At the rev-vdW-DF2 level, N(CH3)2/Mo(321) (surface cell area 1.11 nm²) shows a ΔEf per adsorbate at θ = 6.3 nm⁻² (ref. CH4(g), NH3(g), H2(g)) of 1.01 eV.

At the r2SCAN+rVV10//rev-vdW-DF2 level, H adatom layer on NiSi(111) terminated by both Ni and Si atoms (surface cell area 1.16 nm²) (remark: not checked against measurements) shows an adlayer formation energy per adsorbate at 18.1/nm², with gas-phase H2 as the reference state of -0.12 eV.

At the rev-vdW-DF2 level, an adlayer of OH on Si/Ti-terminated Ti5Si3(0001) (1.44 nm² cell) (remark: not checked against measurements; the surface itself rearranges) shows an E_form per adsorbate (mean, 8.3 nm⁻², reference states H2O(g), H2(g)) of -1.36 eV and an E_form per adsorbate (mean, 12.5 nm⁻², reference states H2O(g), H2(g)) of -1.13 eV.

At the rev-vdW-DF2 level, SiCl-covered Si-terminated tetragonal MoSi2(112) (surface cell area 1.24 nm²) (remark: not checked against measurements; the surface itself rearranges) shows a ΔEf per adsorbate at θ = 3.2 nm⁻² (ref. SiH4(g), HCl(g), H2(g)) of -1.35 eV and a ΔEf per adsorbate at θ = 8.1 nm⁻² (ref. SiH4(g), HCl(g), H2(g)) of -1.19 eV.

At the r2SCAN+rVV10//rev-vdW-DF2 level, a layer of atomic iodine adsorbed on silicon-terminated TiSi(210) (cell axes ordered b < c < a) (surface cell area 0.97 nm²) (remark: not checked against measurements) shows an adlayer formation energy per adsorbate at 1.0/nm², with gas-phase I2 as the reference state of -1.65 eV, an adlayer formation energy per adsorbate at 3.1/nm², with gas-phase I2 as the reference state of -1.70 eV, an adlayer formation energy per adsorbate at 4.1/nm², with gas-phase I2 as the reference state of -1.72 eV, an adlayer formation energy per adsorbate at 5.1/nm², with gas-phase I2 as the reference state of -1.63 eV, an adlayer formation energy per adsorbate at 6.2/nm², with gas-phase I2 as the reference state of -1.57 eV and an adlayer formation energy per adsorbate at 7.2/nm², with gas-phase I2 as the reference state of -1.52 eV.

At the r2SCAN+rVV10//rev-vdW-DF2 level, an overlayer of NH on Si-terminated C54-phase TiSi2(111) (surface cell area 1.36 nm²) (remark: not checked against measurements; lies above a mixture of thinner and denser layers in rev-vdW-DF2) shows an E_form per adsorbate (mean, 6.6 nm⁻², reference states NH3(g), H2(g)) of -0.49 eV.

According to r2SCAN+rVV10//rev-vdW-DF2, an adlayer of atomic N on Si-terminated Mo5Si3(110) (1.01 nm² cell) (remark: not checked against measurements; the surface itself rearranges; lies above a mixture of thinner and denser layers in rev-vdW-DF2) has an adlayer formation energy per adsorbate at 9.9/nm², with gas-phase N2 as the reference state of -0.59 eV, an adlayer formation energy per adsorbate at 11.9/nm², with gas-phase N2 as the reference state of -0.77 eV, an adlayer formation energy per adsorbate at 13.9/nm², with gas-phase N2 as the reference state of -0.86 eV and an adlayer formation energy per adsorbate at 16.9/nm², with gas-phase N2 as the reference state of -0.75 eV.

According to r2SCAN+rVV10//rev-vdW-DF2, a layer of adsorbed cyclopentadienyl (Cp) on the Si-terminated (10-12) surface of NbSi2 (surface cell area 1.53 nm²) (remark: not checked against measurements; the surface itself rearranges) has an E_form per adsorbate (mean, 5.2 nm⁻², reference states CH4(g), H2(g)) of 6.58 eV and an E_form per adsorbate (mean, 5.9 nm⁻², reference states CH4(g), H2(g)) of 6.79 eV.

According to rev-vdW-DF2, P/Ni(111) adlayer system with atomic P (surface cell area 0.85 nm²) (remark: not checked against measurements) has an E_form per adsorbate (mean, 1.2 nm⁻², reference states PH3(g), H2(g)) of -1.65 eV, an E_form per adsorbate (mean, 4.7 nm⁻², reference states PH3(g), H2(g)) of -1.63 eV, an E_form per adsorbate (mean, 7.1 nm⁻², reference states PH3(g), H2(g)) of -1.53 eV, an E_form per adsorbate (mean, 9.4 nm⁻², reference states PH3(g), H2(g)) of -1.40 eV, an E_form per adsorbate (mean, 11.8 nm⁻², reference states PH3(g), H2(g)) of -1.27 eV and an E_form per adsorbate (mean, 14.2 nm⁻², reference states PH3(g), H2(g)) of -1.11 eV.

According to RPBE//rev-vdW-DF2, an adlayer of atomic Si on Ru(10-15) (1.35 nm² cell) (remark: at best metastable in rev-vdW-DF2) has an E_form per adsorbate (mean, 23.6 nm⁻², reference states SiH4(g), H2(g)) of -0.32 eV.

At the optB88-vdW//rev-vdW-DF2 level, H/γ-TiAl(110) (Al-terminated) (surface cell area 1.37 nm²) (remark: not checked against measurements) shows an adlayer formation energy per adsorbate at 13.1/nm², with gas-phase H2 as the reference state of -0.33 eV, an adlayer formation energy per adsorbate at 17.5/nm², with gas-phase H2 as the reference state of -0.27 eV, an adlayer formation energy per adsorbate at 21.9/nm², with gas-phase H2 as the reference state of -0.22 eV and an adlayer formation energy per adsorbate at 23.4/nm², with gas-phase H2 as the reference state of -0.21 eV.

According to r2SCAN+rVV10//rev-vdW-DF2, atomic chlorine on the Si-terminated (011) face of PtSi (axes b < a < c) (surface cell area 1.58 nm²) (remark: not checked against measurements) has an adlayer formation energy per adsorbate at 7.6/nm², with gas-phase Cl2 as the reference state of -2.19 eV.

At the optB88-vdW//rev-vdW-DF2 level, an adsorbate layer of CH2CHCH2 on NiSi2(111) with Si termination (surface cell area 1.15 nm²) (remark: not checked against measurements) shows an E_form per adsorbate (mean, 0.9 nm⁻², reference states CH4(g), H2(g)) of 2.21 eV, an E_form per adsorbate (mean, 1.7 nm⁻², reference states CH4(g), H2(g)) of 2.27 eV and an E_form per adsorbate (mean, 7.8 nm⁻², reference states CH4(g), H2(g)) of 2.77 eV.

According to rev-vdW-DF2, Rh(211) bearing an EtCp adlayer (surface cell area 1.78 nm²) (remark: not checked against measurements; a forced packing, past saturation) has an E_form per adsorbate (mean, 3.9 nm⁻², reference states CH4(g), H2(g)) of 5.86 eV.

At the RPBE//rev-vdW-DF2 level, an adsorbate layer of CHC on RuAl(100) with Al termination (surface cell area 1.07 nm²) (remark: not checked against measurements; at best metastable in rev-vdW-DF2) shows an E_form per adsorbate (mean, 11.2 nm⁻², reference states CH4(g), H2(g)) of 4.53 eV.

At the r2SCAN+rVV10//rev-vdW-DF2 level, an adlayer of NH2 on Si-terminated IrSi(011) (axes b < a < c) (1.57 nm² cell) (remark: not checked against measurements) shows an E_form per adsorbate (mean, 0.6 nm⁻², reference states NH3(g), H2(g)) of -1.07 eV, an E_form per adsorbate (mean, 2.5 nm⁻², reference states NH3(g), H2(g)) of -1.04 eV and an E_form per adsorbate (mean, 5.1 nm⁻², reference states NH3(g), H2(g)) of -1.01 eV.

According to rev-vdW-DF2, atomic Al on the Al/Ni-terminated NiAl(110) surface (surface cell area 0.94 nm²) (remark: not checked against measurements; at best metastable in rev-vdW-DF2) has an E_form per adsorbate (mean, 14.9 nm⁻², μ_Al = bulk Al) of -0.21 eV.

According to rev-vdW-DF2, Cl-covered Mo3Si(110) surface with Si termination (atomic Cl adlayer) (surface cell area 1.35 nm²) (remark: not checked against measurements) has an adlayer formation energy per adsorbate at 0.7/nm², with gas-phase Cl2 as the reference state of -1.93 eV, an adlayer formation energy per adsorbate at 3.0/nm², with gas-phase Cl2 as the reference state of -1.95 eV, an adlayer formation energy per adsorbate at 4.4/nm², with gas-phase Cl2 as the reference state of -1.94 eV, an adlayer formation energy per adsorbate at 5.9/nm², with gas-phase Cl2 as the reference state of -1.95 eV, an adlayer formation energy per adsorbate at 7.4/nm², with gas-phase Cl2 as the reference state of -1.92 eV and an adlayer formation energy per adsorbate at 8.9/nm², with gas-phase Cl2 as the reference state of -1.83 eV.

At the RPBE//rev-vdW-DF2 level, an adsorbate layer of CHC on Al3Ti(110) with Al termination (surface cell area 1.4 nm²) (remark: not checked against measurements; the surface itself rearranges; may be far too high, as forms that rebuild the surface were set aside) shows an E_form per adsorbate (mean, 8.6 nm⁻², reference states CH4(g), H2(g)) of 3.90 eV and an E_form per adsorbate (mean, 11.4 nm⁻², reference states CH4(g), H2(g)) of 4.07 eV.

According to optB88-vdW//rev-vdW-DF2, an adlayer of CN on N/Ti-terminated TiN(100) (1.07 nm² cell) (remark: not checked against measurements) has a ΔEf per adsorbate at θ = 6.5 nm⁻² (ref. CH4(g), NH3(g), H2(g)) of 2.58 eV, a ΔEf per adsorbate at θ = 8.4 nm⁻² (ref. CH4(g), NH3(g), H2(g)) of 2.73 eV, a ΔEf per adsorbate at θ = 10.2 nm⁻² (ref. CH4(g), NH3(g), H2(g)) of 3.04 eV and a ΔEf per adsorbate at θ = 11.2 nm⁻² (ref. CH4(g), NH3(g), H2(g)) of 3.21 eV.

According to optB88-vdW//rev-vdW-DF2, an adlayer of acac on the Al/Co-terminated CoAl(110) surface (1.6 nm² cell, acac: acetylacetonate) (remark: not checked against measurements; the program warned about an electronic state) has a ΔEf per adsorbate at θ = 0.6 nm⁻² (ref. CH4(g), H2O(g), H2(g)) of 3.41 eV and a ΔEf per adsorbate at θ = 1.9 nm⁻² (ref. CH4(g), H2O(g), H2(g)) of 3.40 eV.

At the optB88-vdW//rev-vdW-DF2 level, an ε-TaN(10-11) slab with a layer of Ta adatoms on its N-terminated surface (surface cell area 1.12 nm²) (remark: not checked against measurements; lies above a mixture of thinner and denser layers in rev-vdW-DF2) shows an E_form per adsorbate (mean, 3.6 nm⁻², μ_Ta = bulk Ta) of 0.90 eV, an E_form per adsorbate (mean, 5.4 nm⁻², μ_Ta = bulk Ta) of 0.81 eV, an E_form per adsorbate (mean, 7.1 nm⁻², μ_Ta = bulk Ta) of 0.74 eV, an E_form per adsorbate (mean, 8.9 nm⁻², μ_Ta = bulk Ta) of 0.66 eV, an E_form per adsorbate (mean, 10.7 nm⁻², μ_Ta = bulk Ta) of 0.57 eV and an E_form per adsorbate (mean, 12.5 nm⁻², μ_Ta = bulk Ta) of 0.51 eV.

According to RPBE//rev-vdW-DF2, an adlayer of SiH3 on Ni-terminated δ-Ni2Si(100) (axes b < a < c) (1.05 nm² cell) (remark: not checked against measurements) has an E_form per adsorbate (mean, 1.0 nm⁻², reference states SiH4(g), H2(g)) of -1.30 eV, an E_form per adsorbate (mean, 1.9 nm⁻², reference states SiH4(g), H2(g)) of -1.31 eV, an E_form per adsorbate (mean, 2.9 nm⁻², reference states SiH4(g), H2(g)) of -1.00 eV, an E_form per adsorbate (mean, 3.8 nm⁻², reference states SiH4(g), H2(g)) of -0.85 eV, an E_form per adsorbate (mean, 4.8 nm⁻², reference states SiH4(g), H2(g)) of -0.74 eV and an E_form per adsorbate (mean, 5.7 nm⁻², reference states SiH4(g), H2(g)) of -0.52 eV.

At the rev-vdW-DF2 level, N adatom layer on CoSi2(110) terminated by both Co and Si atoms (surface cell area 1.21 nm²) (remark: not checked against measurements; the surface itself rearranges; may be far too high, as forms that rebuild the surface were set aside) shows an adlayer formation energy per adsorbate at 14.0/nm², with gas-phase N2 as the reference state of -0.51 eV and an adlayer formation energy per adsorbate at 14.8/nm², with gas-phase N2 as the reference state of -0.50 eV.